a Hf5Ga3/6H-SiC(000-1) Schottky junction was studied in r2SCAN with HSE06 band edges (remark: this method failed its lab check), where its n-type Schottky barrier equals 1.02 eV and its p-type Schottky barrier equals 1.89 eV.
Within r2SCAN with hybrid band edges, an a-Mg0.7Al0.3O1.15/MoS2 monolayer gate stack (remark: a learned potential made the glass; this method failed its lab check) is found to have a conduction-band offset ΔEc (Mg0.7Al0.3O1.15 minus MoS2) of 3.014 eV and a valence-band offset ΔEv (barrier for holes from MoS2 into Mg0.7Al0.3O1.15) of 1.044 eV.
a hexagonal YSi2(10-10)/orthorhombic CoAsS(010) stack was studied in r2SCAN+rVV10 with HSE06 band edges (remark: this method failed a lab check: a barrier's change between two metals on one substrate), where its n-type Schottky barrier equals 0.88 eV and its p-type Schottky barrier equals 0.90 eV.
a cubic ScPd3(110)/orthorhombic Sc2Se3(001) stack was studied in r2SCAN+rVV10 with HSE06 band edges (remark: this method failed a lab check: a barrier's change between two metals on one substrate), where its n-type Schottky barrier equals 0.28 eV and its p-type Schottky barrier equals 0.96 eV.